DFT results

compound & space group & case & experiment & method & remark & result \\
\hline
triclinic NiV$_{2}$Te$_{2}$O$_{10}$ & P-1, no. 2 & - & - & r²SCAN+U & - & average on-site harmonic force constant for nickel 166 N/m; average on-site harmonic force constant for vanadium 559 N/m; average on-site harmonic force constant for tellurium 395 N/m; average on-site harmonic force constant for oxygen 232 N/m \\
La5AgS8 & I-4 & - & - & r²SCAN+SOC & - & 900 K intrinsic carrier concentration 1.9e+15 per cm³ \\
rhombohedral aluminum arsenite (AlAsO$_{3}$) & R-3, no. 148 & hole transport & - & r²SCAN+SOC & - & thermopower S with 1e+18 carriers/cm³ at 900 K 693 uV/K; thermopower S with 1e+19 carriers/cm³ at 900 K 495 uV/K; thermopower S with 1e+20 carriers/cm³ at 900 K 300 uV/K; thermopower S with 1e+21 carriers/cm³ at 900 K 129 uV/K \\
zircon-type lutetium orthovanadate & - & - & linear thermal expansion coefficient = 6.34 10⁻⁶/K (zircon, 298 to 1273 K, average over axes, high-temperature XRD) & r2SCAN meta-GGA & - & mean CLTE (100 K) 1.6 ×10⁻⁶ K⁻¹; mean CLTE (200 K) 3.0 ×10⁻⁶ K⁻¹; mean CLTE (300 K) 3.8 ×10⁻⁶ K⁻¹; mean CLTE (400 K) 4.3 ×10⁻⁶ K⁻¹; mean CLTE (500 K) 4.6 ×10⁻⁶ K⁻¹; mean CLTE (700 K) 5.0 ×10⁻⁶ K⁻¹ \\
tetragonal K$_{2}$FeP$_{2}$O$_{7}$ & P-42$_{1}$m, no. 113 & - & - & r²SCAN+U and HSE06 & - & elastic tensor component C$_{11}$ 106 GPa; elastic tensor component C$_{12}$ 50.5 GPa; elastic tensor component C$_{13}$ 28.8 GPa; elastic tensor component C$_{33}$ 60.1 GPa; elastic tensor component C$_{44}$ 20.9 GPa; elastic tensor component C$_{66}$ 31.8 GPa \\
Sr2YbTaO6 & P21/c & at 300 K & - & r2SCAN meta-GGA & - & 50% quantile of the κ$_{L}$-weighted phonon frequency distribution 56 cm⁻¹; 90% quantile of the κ$_{L}$-weighted phonon frequency distribution 157 cm⁻¹ \\
orthorhombic ZrFeP & Pnma, no. 62 & - & - & r2SCAN meta-GGA & - & root mean square displacement (RMSD) of P along the crystallographic a axis at 298 K 0.063 angstrom; b-axis RMS displacement of P at 298 K 0.061 angstrom; rms displacement of P along c at 298 K 0.073 angstrom \\
rhombohedral In$_{3}$SnO$_{6}$ & R-3, no. 148 & at 600 kelvin & - & r2SCAN meta-GGA & metallic, and in good metals electrons carry most of the heat; by r2SCAN, their part is 44 W/(m K) at 300 K; the lattice part leaves out scattering by electrons, so may be too high & phonon thermal conductivity (κ$_{ph}$) 2.3 W/(m·K); lattice thermal conductivity without isotope scattering 2.3 W/(m·K); polycrystalline lattice thermal conductivity (100 nm grain size) 1.9 W/(m·K); lattice thermal diffusivity (D$_{lat}$) 0.80 mm²/s; C$_{V}$ per unit volume 2.92 MJ/(m³ K); heat-capacity-weighted mean anharmonic linewidth relative to frequency (%) 7.5 \\
triclinic Cu$_{4}$NiSi$_{2}$S$_{7}$ & P1, no. 1 & - & - & r2SCAN meta-GGA & - & dω/dP of the highest-frequency phonon 6.0 cm-1/GPa; mode gamma of the highest-energy phonon 0.99; minimum mode Grüneisen parameter for frequencies at or above 50 cm-1 0.0; bulk modulus (K) 88 GPa \\
orthorhombic erbium chromite & - & at 600 kelvin & - & r²SCAN+U & - & percentage ratio of third-order to harmonic forces under classical thermal sampling 19; 4ph percentage of the scattering rate of heat-carrying modes 14; off-diagonal contribution to lattice thermal conductivity in percent 12 \\
tetragonal Sr$_{2}$BiGaO$_{6}$ & I4/m, no. 87 & n-type carriers & - & r²SCAN+SOC & The undoped crystal's own electrons and holes change the coefficient by 10 μV/K or more up to 10¹⁸ per cm³ at 900 K, and the second set's often at heavier doping and lower temperature too. Those values hang on the gap, and on giving electrons and holes the same relaxation time. r2SCAN usually makes a gap too narrow. HSE06 gives these bands a gap of 1.80 eV & thermopower S with 1e+18 carriers/cm³ at 900 K -469 uV/K; thermopower S with 1e+19 carriers/cm³ at 900 K -307 uV/K; thermopower S with 1e+20 carriers/cm³ at 900 K -134 uV/K \\
cadmium silicon phosphide chalcopyrite & - & - & - & r2SCAN meta-GGA & - & conduction band edge slope dE_c/dT at room temperature with fixed lattice parameters -0.18 meV/K; zero-point shift ΔE$_{CBM}$ excluding lattice expansion -36 meV; phonon-induced CBM shift at room temperature in a fixed cell -73 meV \\